Computed values

According to DFT-HSE06, AlLaN₂ (space group I4̄2d) has a calculated lowest direct bandgap of 3.39 eV and a calculated energy gap including spin-orbit interaction of 3.17 eV. At the DFT-r2SCAN level, Li5CuSi3O9 (space group P21) shows a ΔEf of -2.53 eV atom⁻¹. According to DFT-HSE06, As₁₅NF₈₀ (space group P6̄m2) has a calculated band-gap energy of 6.34 eV. At the r2SCAN+U level, the (001) facet of Ti₂₃MnO₄₈ (space group Cm) (on: anion) shows a H adsorption energy at an anion site of -2.01 eV. At the DFT-r2SCAN level, Ta₄Ti₄Sc₁₇C₂₁ (space group P1̄) (remark: the magnetic order is undecided) shows a largest local moment of 0.04 μB, a μ0M of 0.02 T and an unsigned degree of spin polarisation at EF of 75 %. According to DFT-r2SCAN, the (100) facet of TiHf₂O₆ (space group Pbca) has a γ_surf of 1.41 J m-2. At the r2SCAN+U level, Mn₅Ag₆PoF₃₆ (space group P1) shows a shear modulus μ of 8 GPa and an E of 22 GPa. According to r2SCAN0, SnIn₇Sc₇SrF₄₈ (space group P1) has a ΔEf of -3.60 eV atom⁻¹. At the DFT-r2SCAN level, NiMgLi₂ (space group F4̄3m) shows a magnetic moment of 0.00 μ_B/atom. At the DFT-r2SCAN level, CoCaSi₂ (space group Pbcm) shows a bulk elastic modulus of 111 GPa. At the DFT-r2SCAN level, Zr₄Bi₄BaRb₅CsO₁₈ (space group P2/m) shows a calculated band-gap energy of 3.10 eV. At the DFT-r2SCAN level, Zr5Tl4C4 (space group P-3m1) shows a density of 9.13 g/cm^3, a signed distance to the hull of all other phases (positive above) of 57 meV/atom, an E_coh per atom of 5.82 eV atom⁻¹ and a total density of states (TDOS) at EF of 0.28 per eV per atom. At the DFT-HSE06 level, N₃H₁₂NaSn₄F₁₂ (space group P1) shows a calculated lowest direct bandgap of 5.00 eV and a calculated energy gap including spin-orbit interaction of 4.99 eV. At the DFT-r2SCAN level, HoPdSb (space group P63mc) (remark: another defect is cheaper) shows a lowest antisite pair formation energy of 3.74 eV. According to DFT-HSE06, GeTeO5 (space group P21/c) (carriers: electrons) has a minimum eigenvalue of the electron effective mass tensor at the HSE06 level of 0.27 mₑ, an effective mass m* of electrons along the axis of largest mass from the HSE06 hybrid functional of 0.35 mₑ, an assured electron density-of-states effective mass (HSE06) of 0.30 mₑ, a Nv*K* (electrons, HSE06) of 1, an assured electron complexity factor (HSE06) of 1 and a HSE06 minimum direct CB1–CB2 splitting near the CBM of 1.58 eV. At the DFT-r2SCAN level, MgCa₂Li₄Si₂N₆ (space group C2/m) shows a ΔEf of -1.14 eV atom⁻¹. At the r2SCAN+rVV10 level, the (001) facet of HgCs₂Cl₄ (space group Pnma) shows a γ_surf of 0.16 J m-2. At the DFT-r2SCAN level, the (312) surface of Nb6PdAu (space group Pm-3) shows a WF of 3.91 eV. According to RPBE, Bi₅Er₈Pb₃Te₂₄ (space group Cm) (remark: on (001)) has a double-layer capacitance (RPBE) of 13.6 μF/cm² and a PZC (RPBE) of 0.50 V. At the r2SCAN+rVV10 level, Pb2BiO2I2F (space group P4/nmm) shows a density of 8.05 g/cm^3, a signed distance to the hull of all other phases (positive above) of 73 meV/atom and an E_coh per atom of 3.63 eV atom⁻¹. At the r2SCAN+D4 level, the (041) surface of TiTe5 (space group Cmcm) shows a γ_surf of 0.22 J m-2. At the DFT-r2SCAN level, IrNi₃La₄ (space group Pm) shows a crystal elongation from the Wulff construction of 1.15, a Wulff shape flatness of 1.03, a fraction of the Wulff shape covered by the predominant {hkl} family of 14 %, an area-weighted mean surface energy from the Wulff construction of 0.91 J m-2, a formation energy of a 5 nm nanoparticle of -0.230 eV atom⁻¹ and an equilibrium crystal shape (ECS) sphericity Ψ of 0.94. According to r2SCAN+rVV10, BiCa₂Cs₂Sb (space group P2₁/m) has a density of 4.69 g/cm^3, a signed distance to the hull of all other phases (positive above) of 53 meV/atom and an E_coh per atom of 2.81 eV atom⁻¹. At the DFT-r2SCAN level, VZrGe (space group I4/mmm) shows a largest local moment of 1.26 μB, a μ0M of 0.00 T, an unsigned degree of spin polarisation at EF of 0.00 % and an energetic preference for ferromagnetism over the lowest-lying alternative ordering of -48 meV per magnetic atom.